Computed values

| Compound | Space group | Method | Result |
|---|---|---|---|
| CsAuBr2 | R-3m | r2SCAN+rVV10 shifted to the HSE06 gap | n(0) 1.59; high-frequency relative permittivity 2.53; refractive index at 589 nm 1.62; Δn(λ → ∞) 0.183; birefringence Δn at 589 nm 0.201; constringence 31 |
| triclinic C$_{22}$H$_{30}$O$_{4}$S$_{2}$Si$_{2}$ | P$\bar{1}$ | r2SCAN+rVV10 shifted to the HSE06 gap | n(0) 1.81; high-frequency relative permittivity 3.28; refractive index at 589 nm 1.93; Δn(λ → ∞) 0.536; birefringence Δn at 589 nm 0.762; optical absorption edge at 1 μm⁻¹ (direct transitions only) 3.25 eV |